Calculated properties

[hybrid DFT (HSE06)] o-HfO2 in Pca21, orthorhombic, complex formed by a substitutional Sr impurity at the Hf site and a H interstitial, charge 0, spin 1/2, about C1 symmetry, nucleus: Hf with 7 O at 2.02 to 2.24 Å, 3.1 Å from the atom with the most spin (remark: this charge is never the stable one; the electron may be partly the host's own): N↑ − N↓ in the atom's Voronoi cell = -0.005 electrons, N_d↑ − N_d↓ in the atom's PAW sphere = -0.004 electrons